Calculated properties

The (101) surface plane of Ni2AuSn in I4/mmm, no. 139 (slab thickness = 13.2 Å) was studied in GGA-PBEsol, where its work function equals 4.7 eV. The (100) surface plane of TaNi5 in C2/m, no. 12 (slab thickness = 11.4 Å) was studied in HSE12s, where its work function equals 4.4 eV. The (11-20) surface plane of CaHg2 in P6/mmm, no. 191 (slab thickness = 7.3 Å) was studied in r²SCAN, where its work function equals 3.8 eV. The (10-10) surface plane of Au7Cu2 in P-62m, no. 189 (slab thickness = 20.0 Å) was studied in BEEF-vdW, where its work function equals 5.2 eV. Within r²SCAN, a thin film exposing the (010) face of CuP4 (~7 Å thick) is found to have a work function of 5.2 eV. The (100) surface plane of Ca2Pt2Ge in Fdd2, no. 43 (slab thickness = 9.7 Å) was studied in GGA-PBEsol, where its work function equals 3.6 eV. Within GGA-PBEsol, the (001) surface plane of Ti4NiAl7 in Immm, no. 71 (slab thickness = 18.0 Å) is found to have a work function of 4.3 eV. The (010) surface plane of ZrCoGe in Pnma, no. 62 (slab thickness = 9.7 Å) was studied in WC, where its work function equals 4.0 eV. Within r²SCAN, the (100) surface plane of Y2Al3Si2 in C2/m, no. 12 (slab thickness = 5.0 Å) (remark: doubtful) is found to have a work function of 3.6 eV. Within HISS, the (100) surface plane of ordered NiGe0.25Si0.75 in Pmn21, no. 31 (slab thickness = 8.3 Å) is found to have a work function of 4.9 eV. The (010) surface plane of Sc6Au5Ga in Cmmm, no. 65 (slab thickness = 21.4 Å) was studied in HSE06, where its work function equals 3.8 eV. Within r2SCAN+D3(BJ), a free-standing 2D crystal of V2CAs2 in R-3m, no. 166 (1L nanosheet) is found to have a work function of 5.2 eV. The (010) surface plane of Sc6IrAg5 in Cmmm, no. 65 (slab thickness = 7.1 Å) was studied in GGA-PBEsol, where its work function equals 3.7 eV. The (110) surface plane of Y2ZnIn in Fm-3m, no. 225 (slab thickness = 5.1 Å) was studied in r²SCAN, where its work function equals 3.5 eV. The (110) surface plane of ScAuAgGa in F-43m, no. 216 (slab thickness = 6.9 Å) was studied in LDA (remark: doubtful: the cells may differ in a second way, such as a distortion that only some of them made, so their differences needn't come from the stated change), where its work function equals 4.4 eV. Within BEEF-vdW, the (001) surface plane of PdAg2 in Pnma, no. 62 (slab thickness = 9.1 Å) (remark: doubtful) is found to have a work function of 4.7 eV.